{"compound": "Zr5C3N2", "space_group": "C2/m", "system": "Mo substituting for Zr (site 3 of 3), 1 in 15", "method": "DFT (PBEsol)", "substitution energy [eV]": 2.65}
{"compound": "θ-tantalum mononitride", "system": "Pd_Ta, 1 out of 18", "method": "DFT (PBEsol)", "substitution energy [eV]": 4.04}
{"compound": "ordered Zr0.5Ti1.5Ru", "space_group": "P4/mmm", "system": "W_Ti (13-fold site), 1 out of 12", "method": "PET-MAD-S 1.6 (machine-learned potential)", "substitution energy [eV]": 1.21}
{"compound": "K2Rb3CsAs2", "space_group": "P3m1", "system": "Ge_As (next to 1 Cs, 3 K and 7 Rb), 1 out of 8", "method": "BLYP+D3(BJ)", "remark": "doubtful: it includes the strain energy of another functional's geometry", "substitution energy [eV]": 2.05}
{"compound": "delta-Ni2Al3", "space_group": "P-3m1", "system": "Ag_Ni, 1 out of 12", "method": "OFR2", "remark": "doubtful: it includes the strain energy of another functional's geometry", "substitution energy [eV]": 1.63}
{"compound": "Ga5InPAs5", "space_group": "Pm", "system": "Zn_Ga (site 4 of 5), 1 out of 10", "method": "r2SCAN meta-GGA", "substitution energy [eV]": 0.80}
{"compound": "Cu4CaSi3", "space_group": "P4/mmm", "system": "Pb_Si (5-fold site), 1 out of 12", "method": "r2SCAN meta-GGA", "remark": "doubtful", "substitution energy [eV]": 0.81}
{"compound": "AuTi3H3", "space_group": "Pm-3n", "system": "Bi_Ti, 1 out of 12", "method": "HSE06 hybrid DFT", "remark": "doubtful: it includes the strain energy of another functional's geometry", "substitution energy [eV]": 3.25}
{"compound": "Nb2AlC MAX phase", "space_group": "P63/mmc", "system": "Br substituting for C, 1 in 8", "method": "r2SCAN meta-GGA", "substitution energy [eV]": 5.63}
{"compound": "B11 TiAg", "space_group": "P4/nmm", "system": "K substituting for Ti, 1 in 16", "method": "DFT-LDA", "remark": "doubtful: it includes the strain energy of another functional's geometry", "substitution energy [eV]": 4.61}
{"compound": "Al4Ni3Rh", "space_group": "P4/mmm", "system": "Pd_Rh, 1 out of 4", "method": "DFT (PBEsol)", "substitution energy [eV]": 0.50}
{"compound": "GaZn2AgSe4", "space_group": "Pm", "system": "S_Se (next to 1 Ga and 3 Zn), 1 out of 16", "method": "PET-OMat-S (machine-learned potential)", "substitution energy [eV]": 0.00}
{"compound": "Ni2TiTe3", "space_group": "P21/m", "system": "Hf_Ti, 1 out of 4", "method": "rVV10", "substitution energy [eV]": -0.14}
{"compound": "Ni3Ti-type Pt3Ti", "system": "Sb_Pt (site 1 of 2), 1 out of 24", "method": "PET-OMat-S (machine-learned potential)", "substitution energy [eV]": 1.61}
{"compound": "Ta2Pt9Al", "space_group": "P4/mmm", "system": "Nb substituting for Ta, 1 in 4", "method": "r²SCAN+D3(BJ)", "substitution energy [eV]": 0.17}
{"compound": "BeAg2SnS4", "space_group": "I-42m", "system": "Si substituting for Sn, 1 in 4", "method": "r2SCAN meta-GGA", "substitution energy [eV]": -0.58}
{"compound": "Tl2Li5", "space_group": "R-3m", "system": "Cd_Tl, 1 out of 8", "method": "SevenNet-0 (machine-learned potential)", "substitution energy [eV]": 0.08}
{"compound": "Al3GaPAs3", "space_group": "Pmm2", "system": "Zn_Ga, 1 out of 4", "method": "SCAN+rVV10", "remark": "doubtful: it includes the strain energy of another functional's geometry", "substitution energy [eV]": 0.96}
{"compound": "AuLaS2", "space_group": "Pbcm", "system": "Cl_S (5-fold site), 1 out of 16", "method": "TM", "remark": "doubtful: it includes the strain energy of another functional's geometry", "substitution energy [eV]": 0.34}
{"compound": "Tl2Cd3Sb3", "space_group": "P-1", "system": "P_Sb (next to 3 Cd and 1 Sb), 1 out of 12", "method": "HSE06 hybrid DFT", "remark": "doubtful: it includes the strain energy of another functional's geometry", "substitution energy [eV]": 0.26}
{"compound": "Pt3Se4", "space_group": "R-3m", "system": "P_Se (site 2 of 2), 1 out of 16", "method": "vdW-DF3-opt1", "substitution energy [eV]": -0.07}
{"compound": "NiTi5Sb3", "space_group": "P63/mcm", "system": "Hf_Ti (8-fold site), 1 out of 20", "method": "r2SCAN meta-GGA", "substitution energy [eV]": 0.32}
{"compound": "AgPt2Se4", "space_group": "I41/amd", "system": "Ir_Pt, 1 out of 8", "method": "PET-OMat-S (machine-learned potential)", "substitution energy [eV]": -0.32}
{"compound": "wurtzite-stannite Cu2MgSiSe4", "system": "Be_Cu, 1 out of 8", "method": "HSE06 hybrid DFT", "remark": "doubtful: the cell isn't fully relaxed", "substitution energy [eV]": 1.26}